Within MACE-MPA-0 (machine-learned potential), Mn2FeNi [Pmm2, No. 25] is found to have a lowest zone-center optical phonon frequency (negative if imaginary) of 123.4 cm^-1. B6Ge [R-3m, No. 166] was studied in r2SCAN, where its enthalpy of formation equals 0.06 eV per atom. RbBrF2 [R-3m] (-2.25% biaxial strain in the (0001) plane) was studied in HSE06, where its mean atomic volume equals 27.3 Å³/atom. Pb2CrSbO6 [C2/m] was studied in PBEsol, where its mean atomic volume equals 12.4 Å³/atom. MgHg2S3 [Immm, No. 71] was studied in HSE06, where its theoretical band gap Eg equals 0.00 eV. Li4CaBi2 [R-3m, No. 166] was studied in PET-OMat-S+D3(BJ) (machine-learned potential), where its bulk modulus equals 30 GPa. Within MS-PBEl, Au3Sb [I4/mmm] is found to have an enthalpy of formation of 0.04 eV per atom. Hf6TeSe3 [Amm2] was studied in LDA (remark: doubtful: it includes the strain energy of another functional's geometry), where its enthalpy of formation equals -0.89 eV per atom. ZrIr2Ga [I4/mmm, No. 139] was studied in LDA, where its enthalpy of formation equals -0.77 eV per atom. VAl [R-3m] was studied in PET-MAD-S 1.6 (machine-learned potential), where its mean atomic volume equals 14.1 Å³/atom. Within PET-OMat-S (machine-learned potential), ScInAl2N4 [C2/m, No. 12] (-0.8% biaxial strain in the (100) plane) is found to have a strain energy Es of 2.161 meV/atom and a half-trace of the in-plane stress tensor (compression negative) of -4.219 GPa. Cs5F4Cl [C2/m, No. 12] (+3.38% shear strain between [100] and [010]) was studied in HSE06, where its theoretical direct band gap equals 6.532 eV. AlInGa2As3Sb [Amm2, No. 38] was studied in HSE06, where its mean atomic volume equals 25.7 Å³/atom. BaHfV2O8 [P-3m1] (+2% biaxial strain in the (10-10) plane, other dimensions held) was studied in r2SCAN, where its mean electronic dielectric constant ε∞ equals 3.542 and its zero-frequency electronic refractive index (directional average) equals 1.882. Within r2SCAN, FeSeS [Pmn2_1, No. 31] is found to have a theoretical direct band gap of 1.364 eV. Ga2AlN3 [Imm2, No. 44] (+2% biaxial strain in the (001) plane) was studied in r2SCAN, where its d_max from Al to its first coordination shell equals 1.906 Å and its lattice strain perpendicular to the (001) planes equals -2.222 %. Within r2SCAN, ordered Hg0.5Zn0.5S [I-42d, No. 122] (at 4.5 GPa) (remark: without LO-TO splitting) is found to have a highest-frequency Γ mode without LO–TO splitting of 349 cm^-1. Within PBEsol, Cr2MoRu [R-3m] (on the lattice of Cr2MoFe) is found to have a ⟨dNN⟩ of 2.494 Å and an average Ru-site bond length (8 nearest neighbors) of 2.509 Å. Si3GeSn2 [I-4m2, No. 119] was studied in PET-OMat-S (machine-learned potential) (remark: without LO-TO splitting), where its highest-frequency Γ mode without LO–TO splitting equals 355 cm^-1. ScAu2NiB [P4/mmm, No. 123] was studied in PBEsol, where its theoretical band gap Eg equals 0.00 eV. KNa2VO4 [I-42m, No. 121] (at 7.5 GPa) was studied in PET-MAD-S 1.6 (machine-learned potential), where its mean atomic volume equals 13.1 Å³/atom. Within rVV10, TiTeHBr [R3m, No. 160] is found to have a harmonic average of the effective mass of holes over crystal directions of 1.132 m0. CsRbAl2S4 [C2] (-2% uniaxial strain along [010]) was studied in PBEsol, where its mean atomic volume equals 28.7 Å³/atom. Nowotny–Juza lithium zinc arsenide (-2% uniaxial strain along [110]) was studied in r2SCAN, where its mean atomic volume equals 17.0 Å³/atom. HfAuLi2 [F-43m, No. 216] was studied in SCAN, where its enthalpy of formation equals -0.35 eV per atom. Within SevenNet-0 (machine-learned potential), CdRuNiPb [F-43m] is found to have a lowest zone-center optical phonon frequency (negative if imaginary) of 83.51 cm^-1. TaCu2Zn3 [P4/mmm, No. 123] was studied in vdW-DF2, where its bulk modulus equals 95 GPa. LaTeF [P4/nmm, No. 129] was studied in r2SCAN, where its harmonic average of the effective mass of holes over crystal directions equals 0.422 m0 and its ΔE relative to P63/mmc equals 40.24 meV/atom. Within PBEsol, BaSn3O4 [P-62c, No. 190] is found to have a bulk modulus of 41 GPa. Y3ZnAl2 [P4/mmm] was studied in r2SCAN, where its density of electronic states g(E) within roughly 0.4 eV on either side of the Fermi level equals 0.486 states/eV per atom. Within r2SCAN+D4, AlBiO3 [C2/m, No. 12] (+2% biaxial strain in the (001) plane) is found to have a strain energy Es of 5.113 meV/atom and a half-trace of the in-plane stress tensor (compression negative) of 3.442 GPa. Within RPA@r2SCAN, MgYNO [P4/mmm, No. 123] is found to have an enthalpy of formation of -2.33 eV per atom.